DFT results

Formula, Symmetry, Functional, Formation energy [eV/atom]
Na3TaSe4, P21, r²SCAN+rVV10, -1.1
RbPtF₃, Pm3̄m, DFT-r2SCAN, -1.8
V2SCl2, R3m, DFT-HSE06, -1.8
SmMn6Sn6, P6/mmm, DFT-r2SCAN, -0.2
TlSrF₃, P4/nmm, DFT-HSE06, -3.1
MgBeH4, I41/amd, DFT-r2SCAN, -0.2
orthorhombic perovskite YGaO₃, -, DFT-r2SCAN, -3.0
TaW₂, C2/m, DFT-PBE, -0.1